amorphous In-Ga mixed oxide with a molar In-to-Ga ratio of 1:5, Ga atom (bonded to 5 O; 3.55 Å from the defect) at an O vacancy with one H 2.8 Å away (charge -1; as H on metal; the missing O was bonded to 3 Ga; the metals nearest to the vacant site are Ga at 1.5 Å, Ga at 1.7 Å, Ga at 2.2 Å, Ga at 3.2 Å and Ga at 3.3 Å) by HSE06 on r²SCAN geometries (remark: such values missed their lab check; a learned potential made the glass; metals trap two of the electrons, and in HSE06 such forms are almost never as stable as charge +1; the sign means little, as η is near 1) => gallium-71 quadrupolar coupling C_Q -9.9 MHz
Ga₂O₃ in the amorphous state, Ga atom (bonded to 5 O at 1.86 to 2.01 Å), defect-free, quenched sample 8 by r2SCAN (remark: such values missed their lab check; a learned potential made the glass) => gallium-71 quadrupolar coupling C_Q 10.7 MHz, electric field gradient asymmetry parameter 0.26
non-crystalline In–Ga–Zn oxide with [In]:[Ga]:[Zn] = 1:1:2, Ga atom (bonded to 4 O; 3.25 Å from the defect) at an O vacancy holding one H (charge -1; as H on metal; the missing O was bonded to 2 In and 2 Zn; nearest metals Zn at 1.9 Å, In at 2.1 Å, Zn at 2.7 Å, In at 3.0 Å and Ga at 3.2 Å) by r2SCAN (remark: such values missed their lab check; a learned potential made the glass; metals trap two of the electrons, and in HSE06 such forms are almost never as stable as charge +1) => gallium-71 quadrupolar coupling C_Q 16.1 MHz, electric field gradient asymmetry parameter 0.47
amorphous In-Ga mixed oxide with a molar In-to-Ga ratio of 1:1, Ga atom (bonded to 4 O; to 5 O without the defect; 2.04 Å from the defect) at an O vacancy (charge 0; the missing O was bonded to 2 In and 2 Ga; nearest metals In at 2.0 Å, Ga at 2.0 Å, Ga at 2.4 Å, In at 2.9 Å and In at 3.4 Å) by LAK on r²SCAN geometries (remark: such values missed their lab check; a learned potential made the glass) => gallium-71 quadrupolar coupling C_Q 13.5 MHz
amorphous Ga-Zn mixed oxide with a molar Ga-to-Zn ratio of 1:1, Ga atom (bonded to 4 O; 3.83 Å from the defect) at an O vacancy holding one H (charge -1; as H on metal; the missing O was bonded to 1 Ga and 2 Zn; nearest metals Zn at 1.5 Å, Zn at 2.1 Å, Ga at 2.7 Å, Ga at 2.9 Å and Ga at 3.4 Å) by LAK on r²SCAN geometries (remark: such values missed their lab check; a learned potential made the glass; metals trap two of the electrons) => gallium-71 quadrupolar coupling C_Q 15.1 MHz
amorphous Ga-Zn mixed oxide with a molar Ga-to-Zn ratio of 5:1, Ga atom (bonded to 5 O at 1.88 to 2.03 Å), defect-free, quenched sample 8 by HSE06 on r²SCAN geometries (remark: such values missed their lab check; a learned potential made the glass) => gallium-71 quadrupolar coupling C_Q 7.7 MHz
non-crystalline In–Ga–Zn oxide with [In]:[Ga]:[Zn] = 1:4:1, Ga atom (bonded to 5 O; 3.81 Å from the defect) at interstitial H (charge -1; as a hydroxyl; nearest metals Ga at 2.3 Å, Zn at 2.6 Å, Ga at 2.6 Å, In at 2.8 Å and Zn at 2.9 Å) by LAK on r²SCAN geometries (remark: such values missed their lab check; a learned potential made the glass; metals trap two of the electrons, and in HSE06 such forms are almost never as stable as charge +1; includes a lasting rearrangement of the glass) => gallium-71 quadrupolar coupling C_Q -10.3 MHz
amorphous Ga-Zn mixed oxide with a molar Ga-to-Zn ratio of 2:1, Ga atom (bonded to 4 O; 3.03 Å from the defect) at interstitial H (charge -1; as H on metal; nearest metals Ga at 1.6 Å, Ga at 2.7 Å, Zn at 2.8 Å, Zn at 3.0 Å and Ga at 3.0 Å) by HSE06 on r²SCAN geometries (remark: such values missed their lab check; a learned potential made the glass; usually not the lowest form at this charge; includes a lasting rearrangement of the glass; the sign means little, as η is near 1) => gallium-71 quadrupolar coupling C_Q 12.9 MHz
amorphous In-Ga oxide (In:Ga = 1:2), Ga atom (bonded to 5 O at 1.88 to 1.99 Å), defect-free, quenched sample 5 by r2SCAN (remark: such values missed their lab check; a learned potential made the glass) => gallium-71 quadrupolar coupling C_Q 9.4 MHz, electric field gradient asymmetry parameter 0.28
non-crystalline In–Ga–Zn oxide with [In]:[Ga]:[Zn] = 2:3:1, Ga atom (bonded to 5 O; 2.88 Å from the defect) at an O vacancy holding two H (charge +2; as one H on metal and a hydroxyl; the missing O was bonded to 1 In and 2 Ga; nearest metals Ga at 1.8 Å, In at 2.2 Å, Ga at 2.5 Å, Ga at 3.4 Å and Ga at 3.8 Å) by HSE06 on r²SCAN geometries (remark: such values missed their lab check; a learned potential made the glass) => gallium-71 quadrupolar coupling C_Q 8.9 MHz
amorphous Ga-Zn mixed oxide with a molar Ga-to-Zn ratio of 1:2, Ga atom (bonded to 4 O; 3.73 Å from the defect) at an O vacancy holding one H (charge +1; as H on metal; the missing O was bonded to 1 Ga and 2 Zn; nearest metals Ga at 1.8 Å, Zn at 1.9 Å, Zn at 2.6 Å, Zn at 3.4 Å and Ga at 3.4 Å) by r2SCAN (remark: such values missed their lab check; a learned potential made the glass; the sign means little, as η is near 1) => gallium-71 quadrupolar coupling C_Q -10.1 MHz, electric field gradient asymmetry parameter 0.92
amorphous In-Ga-Zn oxide (In:Ga:Zn = 3:1:2), Ga atom (bonded to 4 O; 3.74 Å from the defect) at an O vacancy holding two H (charge 0; as two H on metals; the missing O was bonded to 2 In, 1 Ga and 1 Zn; nearest metals In at 2.0 Å, In at 2.2 Å, Ga at 2.3 Å, Zn at 2.8 Å and Ga at 3.3 Å) by LAK on r²SCAN geometries (remark: such values missed their lab check; a learned potential made the glass; includes a lasting rearrangement of the glass) => gallium-71 quadrupolar coupling C_Q -10.0 MHz
amorphous Ga-Zn mixed oxide with a molar Ga-to-Zn ratio of 1:5, Ga atom (bonded to 4 O; 3.41 Å from the defect) at an O vacancy (charge 0; the missing O was bonded to 2 Ga and 1 Zn; nearest metals Ga at 1.5 Å, Ga at 1.5 Å, Zn at 2.1 Å, Zn at 3.0 Å and Zn at 3.4 Å) by r2SCAN (remark: such values missed their lab check; a learned potential made the glass; the sign means little, as η is near 1) => gallium-71 quadrupolar coupling C_Q -20.6 MHz, electric field gradient asymmetry parameter 0.93
amorphous In-Ga mixed oxide with a molar In-to-Ga ratio of 2:1, Ga atom (bonded to 5 O at 1.84 to 2.05 Å), defect-free, quenched sample 4 by r2SCAN (remark: such values missed their lab check; a learned potential made the glass) => gallium-71 quadrupolar coupling C_Q 15.0 MHz, electric field gradient asymmetry parameter 0.06
non-crystalline In–Ga–Zn oxide with [In]:[Ga]:[Zn] = 3:1:1, Ga atom (bonded to 4 O; 3.86 Å from the defect) at an O vacancy with one H 2.8 Å away (charge -1; as H on metal; the missing O was bonded to 3 In and 1 Ga; the metals nearest to the vacant site are Ga at 1.4 Å, In at 2.0 Å, In at 2.5 Å, In at 3.6 Å and Ga at 3.9 Å) by r2SCAN (remark: such values missed their lab check; a learned potential made the glass; metals trap two of the electrons, and in HSE06 such forms are almost never as stable as charge +1) => gallium-71 quadrupolar coupling C_Q 9.3 MHz, electric field gradient asymmetry parameter 0.56
amorphous In-Ga-Zn oxide (In:Ga:Zn = 2:1:3), Ga atom (bonded to 4 O at 1.82 to 1.87 Å), defect-free, quenched sample 5 by r2SCAN (remark: such values missed their lab check; a learned potential made the glass) => gallium-71 quadrupolar coupling C_Q -16.6 MHz, electric field gradient asymmetry parameter 0.71
amorphous In-Ga mixed oxide with a molar In-to-Ga ratio of 3:1, Ga atom (with a share of the trapped electrons; neighbours O at 1.86, 1.92 and 2.02 Å; nearest metal In at 2.68 Å; 2.37 Å from the defect) at interstitial H (charge -1; as a hydroxyl; nearest metals Ga at 2.3 Å, Ga at 2.4 Å, In at 2.8 Å, In at 3.0 Å and In at 3.1 Å) by HSE06 on r²SCAN geometries (remark: such values missed their lab check; a learned potential made the glass; it may ionize in a larger cell; metals trap two of the electrons, and in HSE06 such forms are almost never as stable as charge +1) => gallium-71 quadrupolar coupling C_Q -18.5 MHz, electric field gradient asymmetry parameter 0.56
non-crystalline In–Ga–Zn oxide with [In]:[Ga]:[Zn] = 3:2:1, Ga atom (bonded to 4 O; 3.21 Å from the defect) at an O vacancy holding one H (charge +1; as H on metal; the missing O was bonded to 1 In, 1 Ga and 1 Zn; nearest metals Ga at 1.8 Å, Zn at 1.9 Å, In at 2.3 Å, Ga at 3.2 Å and Ga at 3.5 Å) by HSE06 on r²SCAN geometries (remark: such values missed their lab check; a learned potential made the glass; the sign means little, as η is near 1) => gallium-71 quadrupolar coupling C_Q 19.0 MHz
non-crystalline In–Ga–Zn oxide with [In]:[Ga]:[Zn] = 1:3:2, Ga atom (bonded to 4 O; 3.78 Å from the defect) at interstitial H (charge +1; as a hydroxyl; nearest metals Ga at 2.3 Å, Zn at 2.4 Å, Zn at 2.4 Å, Ga at 2.7 Å and Zn at 2.7 Å) by r2SCAN (remark: such values missed their lab check; a learned potential made the glass) => gallium-71 quadrupolar coupling C_Q 13.2 MHz, electric field gradient asymmetry parameter 0.50
InGaZnO₄ in a low-density amorphous state at 5.53 g/cm³, Ga atom (bonded to 4 O; 3.70 Å from the defect) at an O vacancy with one H 2.7 Å away (charge -1; as H on metal; the missing O was bonded to 2 In and 1 Zn; the metals nearest to the vacant site are Zn at 1.7 Å, In at 1.7 Å, In at 2.3 Å, Zn at 3.2 Å and In at 3.3 Å) by HSE06 on r²SCAN geometries (remark: such values missed their lab check; a learned potential made the glass; metals trap two of the electrons, and in HSE06 such forms are almost never as stable as charge +1) => gallium-71 quadrupolar coupling C_Q -18.5 MHz
non-crystalline In–Ga–Zn oxide with [In]:[Ga]:[Zn] = 5:1:6, Ga atom (with a share of the trapped electrons; neighbours O at 1.88, 1.91, 2.04 and 2.12 Å; nearest metal In at 2.75 Å; 2.75 Å from the defect) at interstitial H (charge -1; as a hydroxyl; nearest metals Zn at 2.4 Å, Zn at 2.4 Å, Zn at 2.4 Å, Ga at 2.6 Å and In at 2.7 Å) by LAK on r²SCAN geometries (remark: such values missed their lab check; a learned potential made the glass; it may ionize in a larger cell; metals trap two of the electrons, and in HSE06 such forms are almost never as stable as charge +1; includes a lasting rearrangement of the glass) => gallium-71 quadrupolar coupling C_Q 12.4 MHz, electric field gradient asymmetry parameter 0.71
non-crystalline In–Ga–Zn oxide with [In]:[Ga]:[Zn] = 1:2:1, Ga atom (bonded to 4 O; to 5 O without the defect; 4.00 Å from the defect) at an O vacancy holding one H (charge -1; as H on metal; the missing O was bonded to 2 Ga and 1 Zn; nearest metals Ga at 1.4 Å, Ga at 2.1 Å, Zn at 2.6 Å, Ga at 2.9 Å and Ga at 3.1 Å) by r2SCAN (remark: such values missed their lab check; a learned potential made the glass; it may ionize in a larger cell; metals trap two of the electrons, and in HSE06 such forms are almost never as stable as charge +1) => gallium-71 quadrupolar coupling C_Q 14.9 MHz, electric field gradient asymmetry parameter 0.83